HfMoNb2 (#123) by PBEsol+DMFT → largest screened d-shell local moment in the paramagnetic phase 0.090 Bohr magnetons, highest instantaneous on-site magnetic moment of the d electrons 1.744 Bohr magnetons, quasiparticle mass enhancement 1/Z 1.081
B2 AlRu (Pm-3m) by PBEsol+DMFT → largest screened d-shell local moment in the paramagnetic phase 0.139 Bohr magnetons, highest instantaneous on-site magnetic moment of the d electrons 1.409 Bohr magnetons, quasiparticle mass enhancement 1/Z 1.203
Ge4NiPd2 (#166) by PBEsol+DMFT → largest screened d-shell local moment in the paramagnetic phase 0.045 Bohr magnetons, highest instantaneous on-site magnetic moment of the d electrons 0.988 Bohr magnetons, quasiparticle mass enhancement 1/Z 1.070
Au2MgSi2Ti (#187), fixed MgScAu2Si2 cell by PBEsol+DMFT → largest screened d-shell local moment in the paramagnetic phase 0.270 Bohr magnetons, highest instantaneous on-site magnetic moment of the d electrons 1.649 Bohr magnetons, quasiparticle mass enhancement 1/Z 1.231
HfNiSi (P4/nmm) by PBEsol+DMFT → largest screened d-shell local moment in the paramagnetic phase 0.094 Bohr magnetons, highest instantaneous on-site magnetic moment of the d electrons 0.993 Bohr magnetons, quasiparticle mass enhancement 1/Z 1.200
Ir2Ni (#164), fixed RuIr2 cell by PBEsol+DMFT → largest screened d-shell local moment in the paramagnetic phase 0.212 Bohr magnetons, highest instantaneous on-site magnetic moment of the d electrons 1.054 Bohr magnetons, quasiparticle mass enhancement 1/Z 1.356
PtRu (#123), applied [100]–[001] shear of +4.5% by PBEsol+DMFT → largest screened d-shell local moment in the paramagnetic phase 0.238 Bohr magnetons, highest instantaneous on-site magnetic moment of the d electrons 1.617 Bohr magnetons, quasiparticle mass enhancement 1/Z 1.200
AlTiW (#107) by PBEsol+DMFT → largest screened d-shell local moment in the paramagnetic phase 0.158 Bohr magnetons, highest instantaneous on-site magnetic moment of the d electrons 1.595 Bohr magnetons, quasiparticle mass enhancement 1/Z 1.075